DFT results

compound  space group  case  theory  remark  result
Nb2AlScO8  Cm  neutral aluminum on the niobium site (Al_Nb) (5-fold site), simulation box of 36 atoms  r²SCAN  -  cell spin magnetic moment 2 Bohr magnetons; largest local magnetic moment (spin contribution) 0.757 Bohr magnetons
NiBa3O4  R-3c  substitutional silicon on the oxygen site (Si_O) (next to 1 Ni), 12.5% Si doping  PBEsol+SOC  doubtful: the moment doesn't fit the electron count, so bands are partly filled on this k-mesh  cell spin magnetic moment 3.547 Bohr magnetons; largest local magnetic moment (spin contribution) 1.277 Bohr magnetons; largest absolute orbital contribution to an atom's magnetic moment 0.102 Bohr magnetons
ZrScLuO5  Cmc21  neutral missing lutetium atom (v_Lu), simulation box of 32 atoms  GGA-PBEsol  -  cell spin magnetic moment 3 Bohr magnetons; largest local magnetic moment (spin contribution) 0.656 Bohr magnetons
Ta4Ba5O15  P-3m1  substitutional sodium on the tantalum site (Na_Ta) (3-fold site), 1 out of 4  r²SCAN  -  cell spin magnetic moment 4 Bohr magnetons; largest local magnetic moment (spin contribution) 1.072 Bohr magnetons
wolframite-type MgWO4  P2/c  Mo substituting for Mg, 1 in 4  r2SCAN+rVV10  -  cell spin magnetic moment 4 Bohr magnetons
ScCsS2  R3m  neutral missing sulfur atom (v_S) (site 2 of 2), simulation box of 28 atoms  AM05  doubtful: the moment doesn't fit the electron count, so bands are partly filled on this k-mesh  cell spin magnetic moment 1.11 Bohr magnetons; largest local magnetic moment (spin contribution) 0.093 Bohr magnetons
Al2Ga3N4P  Cm  substitutional magnesium on the aluminum site (Mg_Al) (site 1 of 2), 1 out of 6  TASK  doubtful  cell spin magnetic moment 0.040 Bohr magnetons; largest local magnetic moment (spin contribution) 0.015 Bohr magnetons
Ga2In4P5As  Pm  neutral missing gallium atom (v_Ga) (next to 4 P), simulation box of 24 atoms  GGA-PBEsol  doubtful  cell spin magnetic moment 0.332 Bohr magnetons; largest local magnetic moment (spin contribution) 0.057 Bohr magnetons
AuK5O2Te  P4/mmm  substitutional lead on the gold site (Pb_Au), 1 out of 4  GGA-PBEsol  -  cell spin magnetic moment 1 Bohr magnetons; largest local magnetic moment (spin contribution) 0.066 Bohr magnetons
WAlO4  C2/m  Hf substituting for Al, 1 in 6  r²SCAN  doubtful: the cell's symmetry or starting geometry may have kept it from a lower structure  cell spin magnetic moment 1 Bohr magnetons; largest local magnetic moment (spin contribution) 0.522 Bohr magnetons
ZrO2  P42/nmc  Ag substituting for Zr, 6.25% Ag  SCAN+rVV10  -  cell spin magnetic moment 1 Bohr magnetons; largest local magnetic moment (spin contribution) 0.312 Bohr magnetons
Zn4K2SrRb5Ge4  Cm  far configuration  HSE12s  doubtful  cell spin magnetic moment 0.000 Bohr magnetons